Computed values

Experiment gives Au (Fm-3m) a C44 of 42 GPa (cubic, single crystal, 296.5 K), a Poisson's ratio of 0.44 (293 K), a longitudinal speed of sound of 3240 m/s (293 K, hard drawn), a transverse speed of sound of 1.2 km/s (approximate) and a Debye temperature of 165 K (fcc, 0 K, calorimetric). WC gives Au an elastic constant C44 of 43.76 GPa, a Poisson's ratio (Hill average) of 0.427, a longitudinal speed of sound in a polycrystal of 3.258 km/s, a transverse speed of sound in a polycrystal of 1.161 km/s and an elastic Debye temperature of 151.5 K.
MACE-MPA-0 (machine-learned potential) gives Y5NiTe4 (space group #87) (in the unit cell of Y5NiSe4) an elastic constant C44 of 22.17 GPa, a Poisson's ratio (Hill average) of 0.335, a longitudinal speed of sound in a polycrystal of 4.919 km/s, a transverse speed of sound in a polycrystal of 2.448 km/s and an elastic Debye temperature of 282.7 K.
PET-OMat-S (machine-learned potential) predicts that B3Al5As3Sb5 (space group R3m) has an elastic constant C44 of 31.15 GPa, a Poisson's ratio (Hill average) of 0.270, a Vickers hardness (empirical estimate) of 5.188 GPa, a longitudinal speed of sound in a polycrystal of 4.955 km/s, a transverse speed of sound in a polycrystal of 2.782 km/s and an elastic Debye temperature of 322.2 K.
SevenNet-0 (machine-learned potential) predicts that MnFe3Ni3 (space group #160) has an elastic constant C44 of 13.51 GPa and a Poisson's ratio (Hill average) of 0.418.
DFT (PBEsol) predicts that Sb2InSn (space group P4/mmm) has an elastic constant C44 of 10.54 GPa, a Poisson's ratio (Hill average) of 0.322, a longitudinal speed of sound in a polycrystal of 3.568 km/s, a transverse speed of sound in a polycrystal of 1.827 km/s and an elastic Debye temperature of 201.1 K.
PET-OMat-S (machine-learned potential) predicts that Tl2GeTe (space group #122) has an elastic constant C44 of 19.51 GPa, a Poisson's ratio (Hill average) of 0.289, a longitudinal speed of sound in a polycrystal of 2.612 km/s, a transverse speed of sound in a polycrystal of 1.422 km/s and an elastic Debye temperature of 141.8 K.
PET-MAD-S 1.6+D3(BJ) (machine-learned potential) gives IrSeF (space group P3m1) (on the lattice of IrSF) an elastic constant C44 of 30.60 GPa and a Poisson's ratio (Hill average) of 0.340.
CHGNet 0.3.0 (machine-learned potential) gives KYS2 (space group P63/mmc) an elastic constant C44 of 13.66 GPa, a Poisson's ratio (Hill average) of 0.327, a longitudinal speed of sound in a polycrystal of 4.197 km/s, a transverse speed of sound in a polycrystal of 2.128 km/s and an elastic Debye temperature of 238.3 K.
MACE-MPA-0 (machine-learned potential) predicts that CrFe2Cu (space group I4/mmm) has an elastic constant C44 of 117.3 GPa, a Poisson's ratio (Hill average) of 0.243, a longitudinal speed of sound in a polycrystal of 5.363 km/s, a transverse speed of sound in a polycrystal of 3.124 km/s and an elastic Debye temperature of 452.4 K.
PET-OMat-S (machine-learned potential) predicts that InGa6Sb4As3 (space group R3m) has an elastic constant C44 of 25.09 GPa, a Poisson's ratio (Hill average) of 0.256, a Vickers hardness (empirical estimate) of 4.078 GPa, a longitudinal speed of sound in a polycrystal of 3.970 km/s, a transverse speed of sound in a polycrystal of 2.273 km/s and an elastic Debye temperature of 246.8 K.
DFT (r2SCAN) predicts that RbRuF6 (space group #166) has an elastic constant C44 of 4.20 GPa, a largest spin moment on one atom of 2.186 μB and a longitudinal speed of sound in a polycrystal of 2.940 km/s.
MACE-MPA-0 (machine-learned potential) predicts that CaMg2Hf9C3 (space group #164) has an elastic constant C44 of 63.97 GPa, a Poisson's ratio (Hill average) of 0.291, a longitudinal speed of sound in a polycrystal of 4.629 km/s, a transverse speed of sound in a polycrystal of 2.515 km/s and an elastic Debye temperature of 313.2 K.
MACE-MPA-0 (machine-learned potential) predicts that InAlB2N4 (space group #156) has an elastic constant C44 of 41.68 GPa, a Poisson's ratio (Hill average) of 0.353, a Vickers hardness (empirical estimate) of 10.47 GPa, a longitudinal speed of sound in a polycrystal of 7.906 km/s, a transverse speed of sound in a polycrystal of 3.768 km/s and an elastic Debye temperature of 599.5 K.
PET-OMat-S (machine-learned potential) gives ScNiC2 (space group P4/nmm) an elastic constant C44 of 57.24 GPa, a Poisson's ratio (Hill average) of 0.293, a longitudinal speed of sound in a polycrystal of 7.591 km/s, a transverse speed of sound in a polycrystal of 4.110 km/s and an elastic Debye temperature of 628.3 K.
SevenNet-0 (machine-learned potential) predicts that Ta2GaC (space group #166) has an elastic constant C44 of 54.26 GPa, a Poisson's ratio (Hill average) of 0.364, a longitudinal speed of sound in a polycrystal of 4.387 km/s, a transverse speed of sound in a polycrystal of 2.030 km/s and an elastic Debye temperature of 278.9 K.
hybrid DFT (HSE06) predicts that Ni3Bi (space group #139) (remark: doubtful: it relaxed to a cell whose proportions differ from the given one's by over 8%) has an elastic constant C44 of 58.11 GPa.
PET-OMAD-S (machine-learned potential) gives BeHgSiSe4 (space group #82) an elastic constant C44 of 34.22 GPa, a Poisson's ratio (Hill average) of 0.253, a longitudinal speed of sound in a polycrystal of 3.705 km/s, a transverse speed of sound in a polycrystal of 2.129 km/s and an elastic Debye temperature of 248.2 K.
MACE-MPA-0 (machine-learned potential) gives In2Al5As6Bi (space group R3m) an elastic constant C44 of 16.61 GPa, a Poisson's ratio (Hill average) of 0.349, a longitudinal speed of sound in a polycrystal of 4.371 km/s, a transverse speed of sound in a polycrystal of 2.106 km/s and an elastic Debye temperature of 238.3 K.
PET-OMat-S (machine-learned potential) predicts that Ba2CoLiN (space group #123) (in the unit cell of Ba2CoAgN) has an elastic constant C44 of 16.02 GPa, a Poisson's ratio (Hill average) of 0.335, a longitudinal speed of sound in a polycrystal of 3.889 km/s, a transverse speed of sound in a polycrystal of 1.936 km/s and an elastic Debye temperature of 222.8 K.
PET-OMat-S (machine-learned potential) predicts that CdLi2SiTe4 (space group I-42m) has an elastic constant C44 of 13.43 GPa, a Poisson's ratio (Hill average) of 0.289, a longitudinal speed of sound in a polycrystal of 3.139 km/s, a transverse speed of sound in a polycrystal of 1.710 km/s and an elastic Debye temperature of 180.5 K.
SG4 gives Zn3Hg3Se5Te (space group P3m1) an elastic constant C44 of 16.09 GPa, a Poisson's ratio (Hill average) of 0.352, a longitudinal speed of sound in a polycrystal of 3.323 km/s, a transverse speed of sound in a polycrystal of 1.587 km/s and an elastic Debye temperature of 178.3 K.
DFT (PBEsol) gives YRu (space group Pm-3m) an elastic constant C44 of 40.01 GPa, a Poisson's ratio (Hill average) of 0.321, a longitudinal speed of sound in a polycrystal of 4.791 km/s, a transverse speed of sound in a polycrystal of 2.462 km/s and an elastic Debye temperature of 308.2 K.
PET-MAD-S 1.6 (machine-learned potential) gives MgSn2Bi2 (space group #166) an elastic constant C44 of 24.01 GPa, a Poisson's ratio (Hill average) of 0.281, a longitudinal speed of sound in a polycrystal of 2.979 km/s, a transverse speed of sound in a polycrystal of 1.645 km/s and an elastic Debye temperature of 175.5 K.
SevenNet-l3i5 (machine-learned potential) predicts that HfV4C5 (space group R-3m) has an elastic constant C44 of 196.8 GPa, a Poisson's ratio (Hill average) of 0.277, a longitudinal speed of sound in a polycrystal of 8.066 km/s, a transverse speed of sound in a polycrystal of 4.478 km/s and an elastic Debye temperature of 697.0 K.